DFT results

r2SCAN molecular dynamics gives a recoiling Si atom in silicon (#227) (bonded to 4 Si, 144-atom cell at 0 K, kicked along [-1 0.03 0.54], 40° from pointing at a bonded neighbour, on a line that passes 1.1 Å from the Si atom 3.7 Å ahead) a greatest distance of the primary recoil atom from its original site for an initial kinetic energy of 6.91 eV of 1.68 Å, a greatest distance of the primary recoil atom from its original site for an initial kinetic energy of 8.29 eV of 2.06 Å, a greatest distance of the primary recoil atom from its original site for an initial kinetic energy of 9.95 eV of 2.44 Å, a greatest distance of the primary recoil atom from its original site for an initial kinetic energy of 11.9 eV of 2.66 Å, a greatest distance of the primary recoil atom from its original site for an initial kinetic energy of 14.3 eV of 2.82 Å and a greatest distance of the primary recoil atom from its original site for an initial kinetic energy of 17.2 eV of 2.94 Å.
r2SCAN molecular dynamics gives a recoiling Ge atom in germanium (#227) (bonded to 4 Ge, 144-atom cell at 0 K, kicked along [0.69 1 -0.38], 54° from pointing at a bonded neighbour, on a line that passes 1.3 Å from the Ge atom 4.5 Å ahead) a greatest distance of the primary recoil atom from its original site for an initial kinetic energy of 20.6 eV of 5.65 Å, a greatest distance of the primary recoil atom from its original site for an initial kinetic energy of 24.8 eV of 5.96 Å, a greatest distance of the primary recoil atom from its original site for an initial kinetic energy of 27.1 eV of 7.45 Å and a greatest distance of the primary recoil atom from its original site for an initial kinetic energy of 29.7 eV of 7.54 Å.
r2SCAN molecular dynamics predicts that a recoiling Al atom in aluminum oxide (corundum structure, bonded to 6 O, 190-atom cell at 0 K, kicked about 3° off the line of one of its bonds, towards that neighbour, 3° from pointing at a bonded neighbour, 115° from the c axis, on a line that passes 0.1 Å from the O atom 1.9 Å ahead) has a greatest distance of the primary recoil atom from its original site for an initial kinetic energy of 39.1 eV of 1.13 Å and a greatest distance of the primary recoil atom from its original site for an initial kinetic energy of 42.8 eV of 1.16 Å.
r2SCAN molecular dynamics gives a recoiling O atom in magnesium oxide (#225) (bonded to 6 Mg, 184-atom cell at 0 K, kicked about 3° off [111], 53° from pointing at a bonded neighbour, on a line that passes 0.2 Å from the Mg atom 3.6 Å ahead) a greatest distance of the primary recoil atom from its original site for an initial kinetic energy of 11.9 eV of 1.64 Å, a greatest distance of the primary recoil atom from its original site for an initial kinetic energy of 14.3 eV of 1.84 Å, a greatest distance of the primary recoil atom from its original site for an initial kinetic energy of 17.2 eV of 2.01 Å, a greatest distance of the primary recoil atom from its original site for an initial kinetic energy of 20.6 eV of 2.19 Å, a greatest distance of the primary recoil atom from its original site for an initial kinetic energy of 24.8 eV of 2.34 Å and a greatest distance of the primary recoil atom from its original site for an initial kinetic energy of 29.7 eV of 2.45 Å.